Simulation summary

Compound  Space group  System  Method  Remark  Result
Hf2SnS3Se3  P3m1  +1.5% biaxial strain in the (0001) plane  DFT (LDA)  -  volume 22.7 Å³ per atom
monoclinic YLu₃Sb₂Te₂  No. 8  -  PET-OMAD-S (machine-learned potential)  doubtful: the reference from which the result counts may be unsound  energy of mixing from Y2SbTe and Lu2SbTe in the R-3m structure 14.91 meV/atom